AuBiPd₂ in Fm3̄m | PET-OMAD-S (machine-learned potential) | min. optical phonon freq. at Γ (imag. as negative): 98.90 cm-1
PaBr4 in I41/amd | MACE-MPA-0 (machine-learned potential) | min. optical phonon freq. at Γ (imag. as negative): 14.01 cm-1
NbSi₄W in F222 | PET-OMat-S (machine-learned potential) | min. optical phonon freq. at Γ (imag. as negative): 166.3 cm-1
S₅Ta₂ in Cmmm | SevenNet-0 (machine-learned potential) | min. optical phonon freq. at Γ (imag. as negative): -128.2 cm-1